First-principles data

(114) FeB surface (I4_1/amd) by r2SCAN → E_surf 2.45 J m-2
(112) LaSi2 surface (P4_2/mmc) by r2SCAN → E_surf 0.72 J m-2
(0001) AlBeCaPN4 surface (P3_1) by r2SCAN (remark: may be polar) → E_surf 2.47 J m-2
RuOsTe4 (P21212), (001) surface by r²SCAN+rVV10 → E_surf 1.41 J m-2
(001) SiOS surface (C2) by r2SCAN → E_surf 0.03 J m-2
LiMnPO4 (Pnma), (100) surface by r²SCAN+U → E_surf 0.93 J m-2
(102) Pt2TiMg surface (Pmmn) by r2SCAN → E_surf 1.65 J m-2
(02-21) OsSeS surface (R3) by r2SCAN → E_surf 1.57 J m-2
(100) In2CdSe2S2 surface (F-43m) by r2SCAN (remark: may be polar) → E_surf 0.50 J m-2
(100) AlBeNaTe3 surface (Cc) by r²SCAN+rVV10 (remark: may be polar) → E_surf 0.42 J m-2
(20-5) Nb4TaS4 surface (Pm) by r2SCAN → E_surf 1.30 J m-2
(111) cubic Zr2C surface (Fd-3m) by r2SCAN → E_surf 2.25 J m-2
(021) InCuTe2 surface (P2_12_12_1) by r²SCAN+rVV10 (remark: may be polar) → E_surf 0.45 J m-2
Co2As2TeSe (P21), (010) surface, no spin by r²SCAN+rVV10 → E_surf 1.15 J m-2
Y5SiSe4 (Immm), (103) surface by r2SCAN → E_surf 0.83 J m-2
(0001) Al3ZnZr16C13S7 surface (P3m1) by r2SCAN → E_surf 0.04 J m-2
(111) Ni(NO3)2·2H2O surface (P2_1/c) by r²SCAN+U+rVV10 → E_surf 0.38 J m-2
(112) AlNiCu2 surface (Pmma), spin-unpolarized by r2SCAN → E_surf 1.76 J m-2
Fe2Al3Si3 (P21/c), (010) surface, no spin by r2SCAN → E_surf 1.51 J m-2
(015) SnInMgAs3 surface (Imm2) by r²SCAN+rVV10 (remark: may be polar) → E_surf 0.84 J m-2
(101) CdBaSe2 surface (Pnma) by r2SCAN → E_surf 0.43 J m-2
(010) Au12Cu2K3 surface (Cmmm) by r2SCAN → E_surf 0.33 J m-2
(310) Ti4Ge3 surface (I-43d) by r2SCAN → E_surf 1.80 J m-2
(011) Zn7GeS8H8Cl8 surface (P1) by r2SCAN (remark: perhaps lowered by a distortion) → E_surf 0.23 J m-2